First-principles data

r2SCAN+rVV10 predicts that the (150) surface of Sc3GeTe2 (Immm) has an E_surf of 0.75 J/m2.
r2SCAN gives orthorhombic VSi₂(312) surface (#68) an E_surf of 2.04 J/m2.
r2SCAN predicts that cubic AlPdSi(311) surface (#216) has an E_surf of 1.48 J/m2.
r2SCAN gives hexagonal SbAs(0001) surface (#186) an E_surf of 0.01 J/m2.
r2SCAN+rVV10 gives tetragonal CuMgSb(112) surface (#120) (remark: may be polar) an E_surf of 0.84 J/m2.
r2SCAN gives orthorhombic Be₃Ru(201) surface (#51) (remark: may be polar) an E_surf of 2.80 J/m2.
r2SCAN+rVV10 predicts that tetragonal Hf₃AlS₆(001) surface (#141) has an E_surf of 0.53 J/m2.
r2SCAN predicts that hexagonal BeIr(101̄2) surface (#187) has an E_surf of 2.66 J/m2.
PBEsol gives orthorhombic Au₂Ag₈CaK(001) surface (#47) an E_surf of 0.68 J/m2.
r2SCAN predicts that monoclinic MoNb₄Ti₂Hf(712̄) surface (#12) has an E_surf of 2.20 J/m2.
r2SCAN predicts that monoclinic NiV₄B₄(311̄) surface (#12) (no spin) has an E_surf of 3.47 J/m2.
r2SCAN gives trigonal Ga₂OF₄(101̄1) surface (#165) an E_surf of 0.90 J/m2.
r2SCAN+rVV10 gives monoclinic VKCl₆(110) surface (#15) (remark: may be polar) an E_surf of 0.21 J/m2.
r2SCAN gives double perovskite TaScBa₂O₆(110) surface an E_surf of 1.48 J/m2.
r2SCAN gives cubic TaAlBa₂O₆(100) surface (#225) an E_surf of 1.31 J/m2.
r2SCAN predicts that orthorhombic Ca₂Si(100) surface has an E_surf of 0.75 J/m2.